DFT results

When a neutral Sn vacancy (site 2 of 2) in trigonal Zr₂TiSn₂Se₁₀ (space group P3m1) (45-atom cell) is calculated with r2SCAN+D3(BJ), the average outward displacement of the defect's nearest neighbors is -0.266 Å and the max. displacement of host atoms is 1.997 Å.
We ran r2SCAN+D3(BJ) on P on the O site (3-fold site) in orthorhombic CuGeO₃ (space group Pmma) (1 in 24) (remark: not the ground state; doubtful) and found that its total spin moment ms of the cell is 5 μ_B.
When the (112̄0) surface of trigonal Ru₃Co₂Ni (space group P3m1) (6.6 Å film) is calculated with LDA (remark: doubtful: it includes the strain energy of another functional's geometry), the specific surface energy is 3.58 J m-2.
When the (100) surface of orthorhombic PbCd₄Te₅ (space group Imm2) (9.2 Å film) is calculated with HSE06, the EA is 3.40 eV.
We ran r2SCAN+SOC on the (112̄0) surface of trigonal SrY₂S₃ (space group P3̄m1) (5.9 Å film) and found that its density of states within about 0.2 eV of the Fermi energy is 0.477 states/eV per atom.
When tetragonal NiAgCu₂ (space group I4/mmm) is calculated with HSE06, the calculated band-gap energy is 0.00 eV.
When monoclinic NiSe₄S₂F₂ (space group Cm) is calculated with r2SCAN+rVV10, the electron effective mass m* is 1.18 m_0.
When a neutral K vacancy in hexagonal KLaO₂ (space group P6₃/mmc) (32-atom cell, from the pure elements) is calculated with PBEsol, the defect formation enthalpy ΔHf is 3.31 eV.